Simulation summary

Crystal	Symmetry	Case	Functional	Remark	Result
Sc2TaCo	Imm2	+2% biaxial strain in the (010) plane	DFT-PBEsol	-	volume 18.1 Å³ per atom
MgHgPb2P4	I-4	-	rSCAN	doubtful: it includes the strain energy of another functional's geometry	energy of formation -0.05 eV per atom
Rb4HgP2	R-3m	-	vdW-DF-cx	without LO-TO splitting	top optical phonon 352 cm⁻¹
Pt5PdSe12	C2/m	-	rev-vdW-DF2	-	density of states within about 0.4 eV of the Fermi level 0.290 states/eV per atom
Co8Ni	I4/mmm	-	EAM (force field)	-	bulk modulus 177 GPa
Mg3V2Se8	R-3m	-	DFT-r2SCAN	-	energy of formation -0.75 eV per atom
A15 Nb	-	-	DFT-r2SCAN	-	density of states within about 0.2 eV of the Fermi level 1.356 states/eV per atom
SnSSe	Pm	-	r²SCAN+D3(BJ)	-	energy of formation -0.50 eV per atom
Cd3SnO	Pm-3m	-	DFT-HSE06	-	calculated band gap 0.00 eV
SrBaZr2O6	P4/mmm	-	LAK	doubtful: it includes the strain energy of another functional's geometry	energy of formation -3.64 eV per atom
ZnTiN2	P3m1	-	TASK	-	hole mass (harmonic mean over directions) 0.420 m_e
MoCl6	P-31m	under 0.5 GPa	evGW0@r²SCAN	-	calculated smallest direct gap 2.792 eV